DFT results

r²SCAN predicts that the (210) surface of KBa3Zr2Nb2O12 [P-4m2] has a surface energy of 1.4 J/m². r²SCAN+rVV10 predicts that AlTe (aluminum monotelluride) [No. 194] has a density of 4.08 g/cm³, an energy above competing phases of 3 meV/atom and a cohesive energy of 3.55 eV/atom. Boltzmann equation in the hybrid HSE06 predicts that ordered In₀.₂Al₀.₈N [No. 36] (temperature: 300, grain: 20) has a mean lattice thermal conductivity at 300 K by the Boltzmann equation in HSE06 of 66.87 W/(m K), a lattice thermal conductivity in its worst direction at 300 K by the Boltzmann equation in HSE06 of 50.46 W/(m K), a ratio of the best direction's lattice thermal conductivity to the worst's at 300 K by the Boltzmann equation in HSE06 of 1.58, a mean width of the phonons, as a share of their frequency, at 300 K by the Boltzmann equation in HSE06 of 0.30 %, a share of the lattice thermal conductivity that is tunnelling between modes at 300 K by the Boltzmann equation in HSE06 of 0.00 % and a mean lattice thermal conductivity in HSE06 at 300 K in grains of 20 nm of 10.3 W/(m K). Boltzmann equation in r²SCAN predicts that CsB2PO6 [Pna21] (temperature: 300) has a mean width of the phonons, as a share of their frequency, at 300 K by the Boltzmann equation in r2SCAN of 11.39 %.